rVV10 run on Sn₂H₂Cl₄ (P2₁/c) finished: ΔEf = -0.6 eV/atom